Computed values

wurtzite aluminium nitride, lithium-titanium pair (LiAl–TiAl), charge -2, spin 1/2, about Cs symmetry, nucleus: N with 3 Al at 1.86 to 1.87 Å and 1 Ti at 2.16 Å, 2.16 Å from the atom with the most spin by PBEsol on HSE06 geometries → ¹⁴N isotropic hyperfine coupling constant -3.36 MHz, ¹⁴N anisotropic hyperfine constant b (A∥ = a + 2b) 1.04 MHz, ¹⁴N nuclear quadrupole coupling constant 0.15 MHz, local spin population from Voronoi analysis 0.033 electrons
alpha-gallium mononitride, calcium-manganese pair (CaGa–MnGa), charge +1, spin 1, about Cs symmetry, nucleus: N with 1 Mn at 1.82 Å and 3 Ga at 2.02 to 2.03 Å, 1.82 Å from the atom with the most spin, mean of 2 alike by DD-PBE0 on HSE06 geometries → ¹⁴N isotropic hyperfine coupling constant -2.54 MHz, ¹⁴N anisotropic hyperfine constant b (A∥ = a + 2b) -1.97 MHz, ¹⁴N nuclear quadrupole coupling constant 1.11 MHz, local spin population from Voronoi analysis -0.033 electrons